HISS run on Rh2Pt (P-3m1), neutral platinum antisite on the rhodium site, supercell of 27 atoms finished: average DOS within approximately ±0.4 eV of the Fermi level = 0.968 states/eV per atom
GGA-PBEsol run on Ba2MgAu4Ge3 (C222), As substituting for Ge (5-fold site), 1 in 9 finished: average DOS within approximately ±0.4 eV of the Fermi level = 0.416 states/eV per atom